Calculated properties

Task: estimate the r2SCAN+rVV10 result for the reaction Cl* + B2H6 → H* + B2H5Cl on Si0.5Ge0.5(100)-(2×1), with one Cl on each dimer atom (1.22 nm² cell) (remark: one random arrangement of the alloy).
Answer: B–Cl separation at the saddle point for the bond that forms 2.11 Å, H–Si separation at the saddle point for the bond that forms 1.62 Å, dTS(Cl–Si) of the bond cleaved in the reaction 2.44 Å, dTS(B–H) of the bond cleaved in the reaction 1.39 Å, lower bound on the imaginary frequency of the transition state 308 cm^-1 and ZPE contribution to the energy of the transition state measured from the separated reactants -0.03 eV

Q: What does PBE0-D3(BJ)//ωB97X-D3(BJ) give for the gas-phase dissociative ionization e⁻ + SbCl2(NMe2) → SbCl2 + NMe2⁺ + 2 e⁻ (remark: not checked against measurements; a ground state's spin is unsure; the ion is taken intact, though it has a lower isomer)?
A: The Eth (thermochemical, 0 K) is 10.97 eV.

Q: What does optB86b-vdW on r2SCAN geometries give for Ti migration by the vacancy mechanism in Ir (Fm-3m) (on Ir's site, paired with a vacancy of Ir) (remark: the same calculation in r2SCAN missed its lab check on differences between solutes; a lower, disordered structure isn't counted)?
A: The Q with thermal equilibrium vacancies is 4.46 eV and the Q at fixed vacancy concentration is 2.70 eV.

Q: What does r2SCAN+rVV10 give for the band of the skeletal bend at CH bonded to two C (mixed with the skeletal bend at C bonded to two C and N; the 3rd highest in wavenumber of 3 such; one mode per cell) at the reacting site after the step OH* + aniline → NHPh* + H2O on hydroxyl-terminated monoclinic HfO2(-111) with 2.3 terminal and 2.3 bridged OH per nm² (1.3 nm² cell) (remark: the product may have lower forms)?
A: The participation of the named motion in the band is 69 %.